DFT results

Formula	Symmetry	Functional	Remark	Result
Y₂ScZn₃	P3̄m1, trigonal	r2SCAN	-	interband ε2 (3 eV) 13; interband ε2 (5 eV) 5.5
YbTa₂B₆	P6/mmm, hexagonal	r2SCAN	-	mean Bader basin volume (Yb) 12.9 Å³; mean Bader basin volume (Ta) 11.4 Å³; mean Bader basin volume (B) 8.6 Å³
La₃Ni₂Sn₄	C2/m, monoclinic	r2SCAN	-	reflectance (450 nm) 45 %; reflectance (550 nm) 47 %; reflectance (633 nm) 48 %; reflectance (650 nm) 48 %
SrLaRh	R3̄m, rhombohedral	r2SCAN+rVV10	-	permittivity at 633 nm (ε1) 1.3; permittivity at 633 nm (ε2) 12
FrCuPaS₃	Cmcm, orthorhombic	r2SCAN+rVV10	-	nearest neighbours (Cu–S) 2.31 Å; nearest neighbours (Pa–S) 2.72 Å; nearest neighbours (Fr–S) 3.56 Å
Nb₅Mo₄Au	P4/mmm, tetragonal	r2SCAN	metallic, and in good metals electrons carry most of the heat	bulk over shear modulus 3.48; longitudinal sound speed 5.36 km/s; transverse sound speed 2.44 km/s; mean sound speed 2.75 km/s; Debye temperature 319 K; minimum lattice thermal conductivity 0.86 W/(m K)
Hf₆C₅O	C2/m, monoclinic	r2SCAN	-	bulk modulus 242 GPa
Zr₄PdGe	P4/mcc, tetragonal	r2SCAN	-	nearest neighbours (Ge–Ge) 2.71 Å; nearest neighbours (Pd–Pd) 2.71 Å; nearest neighbours (Zr–Ge) 2.86 Å